Computed values

formula; space group; system; functional; remark; result; experimental value
cubic VRu7; Fm-3m, No. 225; -; HISS; doubtful; density of states within about 0.2 eV of the Fermi energy 0.642 states/eV per atom; -
Hf2Fe2In; P4/mbm; on the lattice of Ti2Fe2In; PBEsol+DMFT; -; "largest lasting magnetic moment of any d shell in the paramagnetic regime 0.596 μ_B; max. d-shell μ_inst 1.771 μ_B; quasiparticle mass enhancement factor m*/mb 1.655"; -
trigonal Ta2MoS2Se4; P3m1, No. 156; -; rev-vdW-DF2; -; ΔHf -0.83 eV atom⁻¹; -
YTeCl; -; sheet, using the BiTeCl cell parameters; LDA; doubtful; electron affinity (EA) 4.53 eV; -
trigonal CdZn5SSe5; P3m1, No. 156; -; MACE-MPA-0 (machine-learned potential); -; mean atomic volume 24.2 Å^3/atom; -
trigonal HfMnCrO6; P312, No. 149; -; PBEsol+DMFT; -; "largest lasting magnetic moment of any d shell in the paramagnetic regime 2.912 μ_B; max. d-shell μ_inst 3.112 μ_B"; -
monoclinic Pb3SSe2; C2/c, No. 15; -; PET-OMAD-S (machine-learned potential); -; "shear modulus (VRH average) 23.03 GPa; E_Hill 59.70 GPa; Poisson's ratio (Voigt–Reuss–Hill average) 0.296; longitudinal wave velocity of the polycrystalline aggregate 3.120 km s⁻¹; transverse elastic wave velocity in the polycrystal 1.680 km s⁻¹; Debye temperature derived from elastic moduli 184.9 K"; -
AlAsO4; Cmcm; -; LDA; doubtful; directional harmonic mean hole mass ⟨1/mh*⟩⁻¹ 2.704 m_e; -
orthorhombic thallium gallium ditelluride; Ama2, No. 40; -; HSEsol; -; calculated electronic band gap 1.31 eV; TlGaTe2 (I4/mcm): band gap 1.2 eV (indirect)
orthorhombic MnFe3Ni8; Fmmm, No. 69; shear strain of +4.5% between the [001] and [010] directions; EV93; -; magnetic moment 1.38 μB/atom; -
cubic ZrCo4Cu; F-43m, No. 216; all spins aligned parallel; HSE12s; -; calculated electronic band gap 0.00 eV; -
orthorhombic TiCoSi; Pnma, No. 62; ε = +2% along [100], all other strain components zero; r2SCAN; -; "reflectivity at 589 nm 55.43 %; optical constant n at 589 nm 3.699; imaginary part of the refractive index at 589 nm 3.335; optical constant n at 193 nm 1.703; imaginary part of the refractive index at 193 nm 1.864"; -